formula & space group & system & method & remark & result \\
\hline
HZO & Pc & Si$_\text{Hf}$-V$_\text{O}$ associate, polar orthorhombic phase, alternating Hf/Zr (001) layers, charge state 0, O site coordinated by 2 Hf (2.04–2.13 Å) and 1 Zr (2.17 Å) & r2SCAN meta-GGA & such values missed their lab check, which had only other elements & initial-state Zr 3d binding-energy shift from the perfect crystal (one atom 3.3 Å from the defect's centre) 0.19 eV; initial-state Zr 3d binding-energy shift from the perfect crystal (one atom 3.4 Å from the defect's centre) 0.24 eV \\
monoclinic ZrO2 & P21/c & N on O's site next to a vacancy of O, charge +1, on the O site with 3 Zr at 2.05 to 2.16 Å and the O site with 4 Zr at 2.15 to 2.27 Å & r2SCAN meta-GGA & such values missed their lab check, which had only other elements & initial-state Zr 3d binding-energy shift from the perfect crystal (one atom 1.9 Å from the defect's centre, the lower in value of 2 sorts there) -0.19 eV; initial-state Zr 3d binding-energy shift from the perfect crystal (one atom 1.9 Å from the defect's centre, the higher in value of 2 sorts there) -0.09 eV; initial-state Zr 3d binding-energy shift from the perfect crystal (one atom 2.7 Å from the defect's centre) 0.10 eV; initial-state Zr 3d binding-energy shift from the perfect crystal (one atom 3.2 Å from the defect's centre) 0.23 eV; initial-state Zr 3d binding-energy shift from the perfect crystal (one atom 3.3 Å from the defect's centre) 0.33 eV; initial-state Zr 3d binding-energy shift from the perfect crystal (one atom 5.1 Å from the defect's centre) 0.39 eV \\